First-principles data

r2SCAN+rVV10 run on film of hexagonal CdSe (10-10) on Mg2Sn (111) finished: work of separation W_sep = 0.689 J m⁻², shortest nearest-neighbor distance across the interface = 2.56 angstrom, interface dipole = 1.51 eV